Formula; Case; Method; Remark; Result
the reaction Ir(MeCp)(chd)* → Ir(chd)* + (MeCp)* on Ir(111) precovered with 1.2 (MeCp) per nm²; 1.61 nm² cell, chd: 1,3-cyclohexadiene; rev-vdW-DF2; "this method missed its lab check on clean surfaces' barriers; the path may rise further; only an estimate, as no saddle converged"; activation energy from the adsorbed reactant 0.92 eV
the reaction BHCl* → BH* + Cl* on Rh(111); -; rev-vdW-DF2; this method missed its lab check; activation energy from the adsorbed reactant 0.10 eV
the reaction BO* → B* + O* on Ru(10-15); -; r2SCAN+rVV10//rev-vdW-DF2; "the same calculation in rev-vdW-DF2 missed its lab check; the barrier may be too low, as DFT didn't follow the whole path"; activation energy from the adsorbed reactant 1.67 eV
SiI₃CH₃(ads) → SiI₂CH₃(ads) + I(ads) on Si-terminated C54-phase TiSi₂(111); -; rev-vdW-DF2; this method missed its lab check; "activation energy from the adsorbed reactant 0.27 eV; TS energy vs. gas-phase reactant -0.42 eV"
fragmentation of the adsorbed Al(acac)Cl complex into surface-bound AlCl and acac species on CoAl(110) terminated by a layer of aluminum and cobalt atoms; acac: acetylacetonate; optB88-vdW//rev-vdW-DF2; "the same calculation in rev-vdW-DF2 missed its lab check; the program warned about an electronic state; DFT didn't follow the whole path"; activation energy from the adsorbed reactant 0.84 eV
CH₃O(ads) → HCHO(ads) + H(ads) on Si-terminated tetragonal MoSi₂(112); -; r2SCAN+rVV10//rev-vdW-DF2; the same calculation in rev-vdW-DF2 missed its lab check; activation energy from the adsorbed reactant 1.88 eV
N(CH₃)₂ detachment on Al/Sc-terminated Al₃Sc(111) (Al(N(CH₃)₂)(acac) → Al(acac) + N(CH₃)₂, all species adsorbed); acac: acetylacetonate; optB88-vdW//rev-vdW-DF2; the same calculation in rev-vdW-DF2 missed its lab check; activation energy from the adsorbed reactant 1.09 eV
the reaction AlCl3* → AlCl2* + Cl* on Al-terminated θ-CuAl2(001); -; r2SCAN+rVV10//rev-vdW-DF2; the same calculation in rev-vdW-DF2 missed its lab check; "activation energy from the adsorbed reactant 0.33 eV; TS energy vs. gas-phase reactant -1.47 eV"